According to r2SCAN, the (001) surface of Zr2VN2 [C2/m] (11.0 Å film) has a surface energy of 2.4 J/m².
According to PBEsol, the tetragonal Mg2LaPd2 (100) surface [I4/mmm, tetragonal] (10.3 Å thick film) has a surface energy of 1.1 J/m².